Computed values

We ran r²SCAN+D4 on the (001) surface plane of stishovite (silicon(IV) oxide) (space group P4$_{2}$/mnm) (6.7 Å film) and found that its electron affinity is 4.30 eV. When SiO2 (amorphous) is measured, the electron affinity is 0.9 eV (298 K). We ran r²SCAN+rVV10 on a sheet of Hf2PS2Cl (remark: doubtful) and found that its electron affinity is 5.10 eV. We ran r2SCAN meta-GGA on the (11-20) surface of TaSiC2 (space group P3m1) (6.4 Å film) and found that its electron affinity is 3.95 eV. We ran rSCAN on the (010) surface of α-Bi2O3 (space group P21/c) (16.2 Å film) and found that its electron affinity is 2.84 eV. We ran DFT-LDA on an atomically thin sheet of trigonal plumbous bromide (space group P3m1) (2 layers) and found that its electron affinity is 4.74 eV. We ran r²SCAN+rVV10 on an atomically thin sheet of monoclinic SnSSe (space group P2$_{1}$/m) (2 layers) and found that its electron affinity is 5.27 eV. When the (11$\bar{2}$0) surface plane of rhombohedral ordered AlP$_{0.2}$As$_{0.8}$ (space group R3m) (6.0 Å film) is calculated with rev-vdW-DF2, the electron affinity is 5.19 eV. When a sheet of GaS (space group R-3m) (2 layers) is calculated with revPBE+D3(BJ), the electron affinity is 3.68 eV.